Computed values

TASK run on rhombohedral Mg₃N₂ [R3̄c] finished: excess of the minimum direct energy gap over Eg (DFT, TASK functional) = 0.00 eV
TASK run on rhombohedral ScAlCO [R3̄m] finished: excess of the minimum direct energy gap over Eg (DFT, TASK functional) = 0.79 eV
TASK run on CaSn2(OH)6 [R-3] finished: excess of the minimum direct energy gap over Eg (DFT, TASK functional) = 0.90 eV
TASK run on trigonal LiCaMgAsTe [P3m1] finished: excess of the minimum direct energy gap over Eg (DFT, TASK functional) = 0.67 eV
TASK run on hexagonal ScIn₅Se₃S₆ [P6₃cm] finished: excess of the minimum direct energy gap over Eg (DFT, TASK functional) = 0.09 eV
TASK run on ZnBe3Te4 [I212121] finished: excess of the minimum direct energy gap over Eg (DFT, TASK functional) = 0.15 eV
TASK run on cubic Mg₆AsP₃ [Ia3̄] finished: excess of the minimum direct energy gap over Eg (DFT, TASK functional) = 0.00 eV
TASK run on orthorhombic CsRbK₂Pd₂P₄ [Amm2] finished: excess of the minimum direct energy gap over Eg (DFT, TASK functional) = 0.08 eV
TASK run on orthorhombic Ba₃MgGeN₄ [Pnna] finished: excess of the minimum direct energy gap over Eg (DFT, TASK functional) = 0.18 eV
TASK run on tetragonal AgHgZnInS₄ [I4̄] finished: excess of the minimum direct energy gap over Eg (DFT, TASK functional) = 0.00 eV
TASK run on AgIn5Se8 [P-42m] finished: excess of the minimum direct energy gap over Eg (DFT, TASK functional) = 0.11 eV
TASK run on monoclinic Zn₃SiO₅ [P2₁] finished: excess of the minimum direct energy gap over Eg (DFT, TASK functional) = 0.00 eV
TASK run on rhombohedral CaGa₂Si₂As₄ [R3̄m] finished: excess of the minimum direct energy gap over Eg (DFT, TASK functional) = 0.37 eV
TASK run on AgAlSnSe4 [I-4] finished: excess of the minimum direct energy gap over Eg (DFT, TASK functional) = 0.00 eV
TASK run on monoclinic NbO(PO₄) [Cc] finished: excess of the minimum direct energy gap over Eg (DFT, TASK functional) = 0.14 eV
TASK run on monoclinic NaCa₂Y₂AsS₄ [C2/m] finished: excess of the minimum direct energy gap over Eg (DFT, TASK functional) = 0.22 eV